DFT results

Within GGA-PBE, A15 V3Si (Pm-3n) (+2% biaxial strain in the (001) plane, other dimensions held) is found to have a near-Fermi-level density of states (DOS, window half-width ≈ 0.2 eV) of 1.497 states/eV per atom, a strain energy per atom of 11.85 meV atom⁻¹ and a half-trace of the in-plane stress tensor (compression negative) of 7.694 GPa.
NbSe<sub>2</sub>TaTe<sub>2</sub> (P3m1) was studied in PBE+D3(BJ), where its near-Fermi-level density of states (DOS, window half-width ≈ 0.2 eV) equals 0.931 states/eV per atom.
Co<sub>3</sub>Fe<sub>3</sub>Ga<sub>2</sub>Ir<sub>2</sub> (P4mm) was studied in DFT-LDA, where its near-Fermi-level density of states (DOS, window half-width ≈ 0.2 eV) equals 0.634 states/eV per atom, its spin polarisation near the Fermi level equals -41.04 % and its largest single-site spin moment (m<sub>max</sub>) equals 2.821 μ_B.
Within r²SCAN, PtV<sub>3</sub> (Pm-3n) (at the lattice parameters of Ti<sub>3</sub>Pt) is found to have a near-Fermi-level density of states (DOS, window half-width ≈ 0.2 eV) of 1.468 states/eV per atom and a largest single-site spin moment (m<sub>max</sub>) of 0.005 μ_B.
Within GGA-PBE, Pt3PdSi4 (Pm) (-2.4% biaxial strain in the (001) plane) is found to have a near-Fermi-level density of states (DOS, window half-width ≈ 0.2 eV) of 0.258 states/eV per atom, a strain energy per atom of 14.23 meV atom⁻¹ and a half-trace of the in-plane stress tensor (compression negative) of -6.359 GPa.
Within r²SCAN, GaGe<sub>2</sub>V (R3m) is found to have a near-Fermi-level density of states (DOS, window half-width ≈ 0.2 eV) of 0.639 states/eV per atom and a ⟨v<sub>F</sub>⟩ of 4.711 10⁵ m/s.
MoSi<sub>6</sub>TiZr (P2) was studied in TPSS, where its near-Fermi-level density of states (DOS, window half-width ≈ 0.2 eV) equals 0.265 states/eV per atom.
hcp niobium metal was studied in r²SCAN, where its near-Fermi-level density of states (DOS, window half-width ≈ 0.2 eV) equals 1.267 states/eV per atom and its ⟨v<sub>F</sub>⟩ equals 5.287 10⁵ m/s.
Within BLYP, N<sub>3</sub>NbTi<sub>2</sub> (P-3m1) (under uniaxial strain of -0.75% in the [0001] direction) is found to have a near-Fermi-level density of states (DOS, window half-width ≈ 0.2 eV) of 0.492 states/eV per atom, a strain energy per atom of 0.621 meV atom⁻¹ and a uniaxial stress σ (positive in tension) of -2.409 GPa.
Within GGA-PBEsol, N<sub>2</sub>NbTi (P4/mmm) is found to have a near-Fermi-level density of states (DOS, window half-width ≈ 0.2 eV) of 0.464 states/eV per atom.
CdSb<sub>2</sub>Si (P4/mmm) was studied in r²SCAN, where its near-Fermi-level density of states (DOS, window half-width ≈ 0.2 eV) equals 0.457 states/eV per atom.
Within r²SCAN, layered lithium vanadium disulfide (remark: doubtful) is found to have a near-Fermi-level density of states (DOS, window half-width ≈ 0.2 eV) of 0.437 states/eV per atom and a ⟨v<sub>F</sub>⟩ of 2.977 10⁵ m/s.